DFT results

Q: What does DFT-HSE06 give for Si on Al's site next to interstitial H in α-Al2O3 [R-3c] (charge +1, spin 1/2, about C1 symmetry, nucleus: H with 2 Al at 1.91 to 1.96 Å and 6 O at 2.01 to 2.06 Å, part of the defect and with the most spin) (remark: this charge is never the stable one)?
A: The ¹H Fermi contact coupling is 1416 MHz, the ¹H anisotropic hyperfine constant b (A∥ = a + 2b) is 8.21 MHz, the integrated spin magnetization in the atom's Voronoi volume is 0.661 electrons, the s-orbital spin population in the atom's PAW sphere is 0.368 electrons and the l = 1 component of the spin population in the atom's PAW sphere is 0.001 electrons.

Task: estimate the DFT-HSE06 result for interstitial H in 3C-SiC [F-43m] (3C polytype, charge 0, spin 1/2, about Cs symmetry, nucleus: H with 1 C at 1.08 Å and 1 Si at 1.66 Å, part of the defect, 1.66 Å from the atom with the most spin) (remark: this charge is never the stable one; the cell is far too small for this state).
Answer: ¹H Fermi contact coupling -5.53 MHz, ¹H anisotropic hyperfine constant b (A∥ = a + 2b) 4.23 MHz, integrated spin magnetization in the atom's Voronoi volume 0.017 electrons, s-orbital spin population in the atom's PAW sphere -0.001 electrons and l = 1 component of the spin population in the atom's PAW sphere 0.003 electrons

Q: What does DD-PBE0 on HSE06 geometries give for the V_Si–H_i pair in α-quartz SiO2 (charge 0, spin 1/2, about C1 symmetry, nucleus: H with 1 O at 0.96 Å, part of the defect, 2.45 Å from the atom with the most spin)?
A: The ¹H Fermi contact coupling is 0.34 MHz, the ¹H anisotropic hyperfine constant b (A∥ = a + 2b) is 4.78 MHz and the integrated spin magnetization in the atom's Voronoi volume is -0.001 electrons.